Computed values

Within DFT (PBE), a freestanding sheet of NiO (nickel oxide) (uniaxially strained in-plane by +0.8%, normal to a shortest lattice vector) is found to have a magnetization M of 0.6 μ_B/atom.